Computed values

Within r²SCAN, an O atom (bonded to 1 In and 2 Ga; 3.44 Å from the defect) at an O vacancy holding one H (charge +1; as H on metal; the missing O was bonded to 1 Ga and 2 Zn; nearest metals Ga at 1.7 Å, Zn at 2.0 Å, Ga at 3.0 Å, Zn at 3.1 Å and Ga at 3.7 Å) in amorphous InGaZnO₄ with a low mass density of 5.53 g cm⁻³ (remark: such values missed their lab check; a learned potential made the glass) is found to have a ¹⁷O C_Q of 5.51 MHz and a quadrupolar asymmetry parameter η_Q of 0.14.
Within HSE06 on r²SCAN geometries, SnO₂ (tetragonal, P42/mnm) with 1.56% F occupancy of the O site (8.6×10²⁰ cm⁻³) (periodic dopants in charge state q = 0, undoped lattice parameters from r2SCAN, w/o SOC) (remark: this method missed its lab check) is found to have a computed doping-induced band gap change between the host-like band edges of -0.132 eV.
the surface reaction Al(N(CH₃)₂)3(ads) + RhCl₃(ads) → Al(N(CH₃)₂)3Cl(ads) + RhCl₂(ads) on Al/Rh-terminated RhAl(110) was studied in harmonic transition-state theory on RPBE//rev-vdW-DF2 (remark: only an estimate, as no saddle converged), where its log10 k_fwd (s⁻¹ per site, unit coverages) at 200 °C equals 5.2, its log10 k_fwd (s⁻¹ per site, unit coverages) at 300 °C equals 6.3, its log10 k_fwd (s⁻¹ per site, unit coverages) at 400 °C equals 7.1 and its log10 of the reverse rate coefficient in s⁻¹ per surface site at 300 °C, for unit coverages of the reacting species equals 5.8.
an additional molybdenum atom in the amorphous Ti₃₈B₂₅N₃₇ matrix (relaxation started from the biggest holes in the network, averaged over sites) was studied in RPBE on r²SCAN geometries (remark: not checked against measurements; a learned potential made the glass; the glass settled further at some sites), where its solution energy with respect to elemental bulk Mo equals 0.46 eV.
TiPt₈ (I4/mmm, tetragonal) (relaxed using the r2SCAN functional) was studied in GGA-PBEsol, where its ρλ along the a axis at constant λ equals 7.77 ×10⁻¹⁶ Ω m², its resistivity–mean free path product for transport along c, constant-λ approximation equals 6.90 ×10⁻¹⁶ Ω m² and its constant-mean-free-path ρλ (harmonic mean over the three principal axes) equals 7.46 ×10⁻¹⁶ Ω m².
Within r²SCAN-D4/SMD//B3LYP-D4, water-induced Si–O bond scission in aqueous Si(OH)₃-OSi(OH)₃ (a molecular model of SiO₂) (neat H₂O, associative path, 4 added explicit H₂O) (remark: this method missed its lab check; in ωB97M-V/SMD it lies below a neighboring minimum, so is no barrier from that side) is found to have a free energy of activation from the separated reactants to the first transition state at 25 °C (Si–O bond formation with 2 hydrogen transfers) of 55.8 kJ mol⁻¹ and a ΔG‡ of the second TS (Si–O scission with H transfer, 25 °C) measured from the separated reactants of 60.0 kJ mol⁻¹.
Within HSE06 + one-dimensional multiphonon theory, interstitial B in 4H-SiC (P6₃mc, hexagonal) (overall spin moment 1 μB when the defect charge is 0, 0 μB when it is -1) (remark: one charge is never the lowest (negative U); such values missed their lab check badly, and real capture can be far faster) is found to have a σ_n(T = 300 K) for direct multiphonon capture of an electron at a defect of charge 0 of 9.8e-15 cm², a σ_n(T = 150 K) for direct multiphonon capture of an electron at a defect of charge 0 of 1.6e-14 cm², a σ_n(T = 450 K) for direct multiphonon capture of an electron at a defect of charge 0 of 6.9e-15 cm², a C_n (300 K, direct multiphonon capture, defect charge q = 0 before capture) of 1.9e-07 cm³/s and an E_σ for electron capture near 300 K, initial charge state q = 0 of -0.02 eV.
Within transition-state theory on CCSD(T)//PBE0-D3(BJ), the gas-phase reaction Rh(allyl)(C2H4)2 + NH3 → Rh(NH2)(C2H4)2 + propene (remark: not checked against measurements; the saddle lies below the separated products; the barrier from the reactants' complex may be much higher) is found to have a log10 of the pseudo-first-order rate constant in s⁻¹ at 100 Pa of co-reactant and 200 °C of -8.6, a log10 of the pseudo-first-order rate constant in s⁻¹ at 100 Pa of co-reactant and 300 °C of -6.8 and a log10 of the pseudo-first-order rate constant in s⁻¹ at 100 Pa of co-reactant and 400 °C of -5.4.
H interstitial in amorphous In-Ga-O (In:Ga = 1:5) (E_F at the CBM, referenced to ½H₂) was studied in HSE (remark: a learned potential made the glass; the activation energy is too high, to judge by measurements), where its sample-to-sample standard deviation of the sum of the lowest formation energy and the long-range migration barrier, charge state +1 equals 0.08 eV.
A defect pair of a C dopant on an O site and an Al dopant on an In site in bixbyite In₂O₃ (Ia3̄, cubic) (charge +2, C1 symmetry, local vibrational mode: the 6th highest of 7) was studied in r²SCAN (remark: its lab check passed, but had no case like this; the structure may be metastable in r2SCAN; may lie within the host's longitudinal optical band), where its harmonic frequency equals 656 cm-1.
Within HSE, a near-interface Si2O≡Si• center with added F in HfO₂/Si(001) (0.5 Å below the upper HfO₂/Si(001) interface (interface 1), in the Si) (remark: one site in one model; the site was built around H, so may be tight; a lower structure may be missing; not checked against measurements) is found to have an energy released on trapping interstitial fluorine from 7.9 Å inside the silicon (positive if bound, Fermi energy at the silicon valence band top) of 2.58 eV, a binding energy relative to interstitial F at a depth of 7.9 Å in the Si (positive if bound) with the Fermi level at Si midgap of 3.43 eV and a F binding energy referenced to an interstitial site 7.9 Å inside the Si (Fermi energy at the CBM of Si, positive if favorable) of 3.39 eV.
the Ge + Sn system (two neutral atoms in free space) (spin treatment: unrestricted, state: lowest found) was studied in scalar-relativistic r²SCAN (remark: spin-contaminated, so the true ground state's may differ), where its N_α − N_β at R = 0.4 Å equals 0.00 and its N_α − N_β at R = 0.6 Å equals 0.00.
Within DFT-LDA, ZrO₂ with the monoclinic P21/c structure, Ba acceptors on 3.12% of the cation sublattice, O-site vacancies (1.56%) providing charge compensation (epitaxially strained to the (111) plane of the polar phase at +3% biaxial strain, in its own lowest-energy orientation, single Zr₃₁BaO₆₃ SQS) (remark: not checked against measurements) is found to have an energy relative to the polar orthorhombic Pca2_1 film of -42.5 meV per formula unit.
Within harmonic transition-state theory on rev-vdW-DF2, CH₂C(O)CHC(CH₂)O(a) → CH₂C(O)CHC(CH)O(a) + H(a) on the Rh(111) facet (remark: this method missed its lab check on barriers) is found to have a log10 of the forward rate constant in s⁻¹ at 200 °C of 3.2, a log10 of the forward rate constant in s⁻¹ at 300 °C of 5.1, a log10 of the forward rate constant in s⁻¹ at 400 °C of 6.4 and a log10 of the reverse rate coefficient in s⁻¹ per surface site at 300 °C, for unit coverages of the reacting species of 7.8.
Within ωB97M-V//ωB97X-D3(BJ), H⁺ fragment ion production via e⁻ + (CF₃)₂CHOH → CF₃CH(O)CF₃ + H⁺ + 2e⁻ in the gas phase (parent molecule: hexafluoroisopropanol) is found to have a thermochemical threshold at 0 K of 18.08 eV.
Within transition-state theory on rev-vdW-DF2//r²SCAN+rVV10, the reaction O-H* + HfCp(NMe2)3 → O-Hf(C5H5)(NMe2)2* + HNMe2 (HfCp(NMe2)3 = (cyclopentadienyl)tris(dimethylamido)hafnium) at a full inhibitor layer of aniline (bound by aniline + OH* → C6H6N* + H2O; 4.2 per nm²) on amorphous HfO₂ surface with an OH density of 6.7 nm⁻² (10 Pa gas pressure, 1.19 nm² cell) (remark: not checked against measurements; a spectator ligand has slipped on or left its metal; a surface atom is drawn up, over an unknown barrier; an unconfirmed saddle; one patch of a glass that a learned potential made; with estimated vibrations) is found to have a log10 k_r (reverse reaction, k_r in s⁻¹) at 250 °C of 9.0.
Within r²SCAN+rVV10//rev-vdW-DF2, cyclo[C(CHCH2)CHCH(O)CHCHCH] adsorbed on Mo(111) (remark: the same calculation in rev-vdW-DF2 missed its lab check) is found to have a formation energy w.r.t. CH₄(g) + H₂O(g) + H₂(g) of 6.37 eV.
The reaction O-H* + HfI4 → O-HfI3* + HI at a full inhibitor layer of (dimethylamino)trimethylsilane (bound by SiMe3(NMe2) + H* → SiC3H9* + C2H7N; 2.8 per nm²), less one molecule per cell, on amorphous SiO2 with 4.1 OH per nm² (1.45 nm² cell, gas at 10 Pa) was studied in transition-state theory on r²SCAN+rVV10 (remark: not checked against measurements; one patch of a glass that a learned potential made; the slab has a lower form; with estimated vibrations), where its Arrhenius activation energy at 250 °C, relative to the adsorbed state equals 0.68 eV, its log10 of the frequency factor for reaction of the adsorbed molecule in s⁻¹ at 250 °C equals 13.1, its log10 of the surface reaction rate constant relative to the adsorbed state, k in s⁻¹, T = 250 °C equals 6.5, its log10 k_r (reverse reaction, k_r in s⁻¹) at 250 °C equals 8.7, its Arrhenius activation energy for desorption of the gaseous product at 250 °C equals 0.32 eV and its log10 of the product desorption prefactor in s⁻¹ (250 °C) equals 15.2.
Interstitial Al in cubic Y2O3 (Ia-3) was studied in HSE (remark: a lower state may be missing; this method missed its lab check on levels), where its 0–0 transition energy for hole capture starting from charge state +2 equals 4.27 eV, its d_FC (hole capture, initial charge state +2) equals 1.12 eV, its mean energy of the phonons coupled to hole capture by a centre of charge +2 equals 52 meV, its lower bound on the Huang–Rhys factor S for hole capture in charge state +2 equals 21.7, its classical barrier ΔE_b for non-radiative hole capture in the +2 charge state equals 2.21 eV and its PL peak position for radiative hole capture by the +2 charge state equals 3.15 eV.
the gas-phase reaction HfCl3(dmp) → HfCl3 + dmp (dmp: 3-dimethylaminopropyl) was studied in a collision-limit estimate on r²SCAN-D4//PBE0-D3(BJ) (remark: not checked against measurements), where its log10(k∞,max/s⁻¹) at 200 °C equals -19.5, its log10(k∞,max/s⁻¹) at 300 °C equals -12.5 and its log10(k∞,max/s⁻¹) at 400 °C equals -7.6.
Within r²SCAN, the jump of one host Cu atom into a neighboring Cu vacancy in CuAl₂ (I4/mcm, tetragonal) (jump vector (0, 0, -0.5) in fractional coordinates, jump length 2.4 Å) (remark: not checked against measurements) is found to have an activation barrier for the jump of 0.85 eV.
The reaction MeSH → SMe* + H* (by S-H scission, with the H going to the surface's N; MeSH = methanethiol) on clean TiN(100) (slab cell with a surface area of 1.16 nm²) was studied in optB88-vdW//r²SCAN+rVV10 (remark: r2SCAN+rVV10 missed its lab check on barriers), where its barrier height measured from the adsorbed state equals 0.37 eV and its ΔE_TS (vs. separated reactants) equals -0.41 eV.
Within r²SCAN, Mn on Ir's site at the intrinsic stacking fault on (111) in Ir (Fm-3m) (remark: this method missed its lab check) is found to have a Δγ per 1% of sites (dilute random solution estimate) of -17.4 mJ/m².
the surface dissociation step CH₃NC(CH₃)NCH* + * → CH₃NC(CH₃)NC* + H* on Al/Ni-terminated NiAl(110) was studied in optB88-vdW//rev-vdW-DF2 (remark: not checked against measurements), where its reaction energy E_rxn, non-interacting separate adsorbates equals 0.21 eV.
Within LAK on r²SCAN geometries, an In atom (neighbours O at 2.12, 2.12, 2.21 and 2.24 Å; nearest metal In at 3.13 Å; 2.05 Å from the defect) at an O vacancy (charge +1; the missing O was bonded to 3 In; nearest metals In at 1.9 Å, In at 2.1 Å, In at 2.7 Å, Zn at 3.0 Å and Zn at 3.3 Å) in amorphous In-Zn-O with In:Zn = 1:1 (remark: a learned potential made the glass; this form is never the stable one in HSE06) is found to have a s-orbital spin population in the atom's PAW sphere of 0.045 electrons, an α minus β p-electron population in the atom's PAW sphere of 0.058 electrons and an on-site d spin population (PAW sphere) of 0.008 electrons.
Within scalar-relativistic r²SCAN, the Na + Ar system (two neutral atoms in free space) (lowest electronic state found, positive when Ar carries the partial positive charge) is found to have a dipole moment function μ(R) at R = 0.9 Å of 2.09 D, a dipole moment function μ(R) at R = 1 Å of 2.03 D, a dipole moment function μ(R) at R = 1.1 Å of 1.81 D, a dipole moment function μ(R) at R = 1.2 Å of 1.78 D, a dipole moment function μ(R) at R = 1.3 Å of 1.98 D and a dipole moment function μ(R) at R = 1.4 Å of 2.24 D.
the reaction BNB* → BN* + B* on Ru(0001) was studied in optB88-vdW//rev-vdW-DF2 (remark: the same calculation in rev-vdW-DF2 missed its lab check), where its activation energy from the adsorbed reactant equals 1.61 eV.
wurtzite Al₀.₇₅Sc₀.₂₅N:Hf with 6.25% cation-site substitution and 2.08% of cation sites vacant for charge compensation ((0001) film, in-plane biaxial strain 0%, a single quasi-random Al₃₂Sc₁₂Hf₃N₄₈ configuration) was studied in r²SCAN (remark: not checked against measurements), where its static dielectric constant perpendicular to c at fixed strain equals 9.49 and its κ_33 (static, fixed strain) equals 14.98.
Within r²SCAN+rVV10, the reaction O-H* + HfCl4 → O-HfCl3* + HCl (first ligand exchange) on OH- and H-covered AlN(101̄0), each outermost Al bearing one OH and each outermost N one H (lateral cell area of 0.93 nm²) is found to have a ΔZPE‡ (transition state minus adsorbed state) of -0.08 eV, a zero-point vibrational contribution to the energy of the activated complex, relative to the separated reactants of -0.04 eV and a ZPE correction to the adsorption energy of the unreacted adsorbed state of 0.04 eV.
Within r²SCAN, a Si dangling bond (backed by three Si, a model of the Pb1 centre) with added H near the interface of (001) silicon with a SiO₂ overlayer (0.7 Å from interface 2 on the Si side) (remark: one site in one model; a lower structure may be missing; the same calculation in HSE06 missed its lab check) is found to have a ΔE_rxn for passivation (ref. molecular H₂, E_F at Si midgap, neg. = exothermic) of -1.16 eV.
Within r²SCAN+rVV10//rev-vdW-DF2, CH₃C(CH₂)NCCH₃* → CH₃C(CH)NCCH₃* + H* on the Si-terminated CoSi₂(111) surface (remark: not checked against measurements) is found to have a reaction energy E_rxn, non-interacting separate adsorbates of -0.32 eV.
Within HSE06 on r²SCAN+rVV10 geometries, m-Hf₀.₅Zr₀.₅O₂ (space group P21/c) with substitutional Sc at 6.25% of cation sites and F at 3.12% of anion sites (fully relaxed, single Hf₁₅Zr₁₅Sc₂O₆₂F₂ SQS) (remark: not checked against measurements) is found to have a computed energy band gap (counting any defect levels) of 5.44 eV.